| Crystal | Space group | System | Method | Remark | Defect formation energy [eV] |
|---|---|---|---|---|---|
| VWIr2 | P4/mmm | neutral Ir-on-V antisite, 32-atom cell, from the pure elements | r2SCAN | - | 0.39 |
| Zn₃STe₂ | P6₃mc | neutral S vacancy (V_S), 36-atom host supercell, chemical potentials taken from the elemental phases | PET-OMat-S (machine-learned potential) | - | 2.78 |
| Ti₂Ir₂In | P4/mbm | neutral antisite Ti on the In sublattice (Ti_In), 30-atom host supercell, chemical potentials taken from the elemental phases | HSE06 | doubtful: it includes the strain energy of another functional's geometry | -0.10 |
| Li₂SO₄ | Cmcm | neutral Li vacancy (V_Li) (4-fold site), 42-atom host supercell, chemical potentials taken from the elemental phases | PBEsol | - | 5.07 |
| LiH₃O₂ | C2/m | neutral O vacancy (V_O) (4-fold site), 48-atom host supercell, chemical potentials taken from the elemental phases | rVV10 | - | 3.98 |
| ZnCr₂Te₄ | Fd3̄m | neutral Zn vacancy (V_Zn), 28-atom host supercell, chemical potentials taken from the elemental phases | LDA | doubtful: it includes the strain energy of another functional's geometry | 1.00 |
| Ti3Ta3Si4 | C2 | neutral Ti vacancy (site 2 of 2), 30-atom cell, from the pure elements | HSE06 | doubtful: it includes the strain energy of another functional's geometry | 4.16 |
| Ca₃IrSn₃ | P1̄ | neutral N in an interstitial position (Nᵢ), 28-atom host supercell, chemical potentials taken from the elemental phases | PBEsol | - | 0.23 |